ordered HfPtSe1.5S2.5, 2D sheet by DFT-LDA (remark: doubtful: it includes the strain energy of another functional's geometry) → mixing enthalpy ΔH_mix with respect to HfPtSe4 and HfPtS4 in the same 2D structure -19.67 meV atom⁻¹
Heusler FeCo2In, (110) face, 6.2 Å film by DFT (PBEsol) → surface energy γ 1.9 J/m^2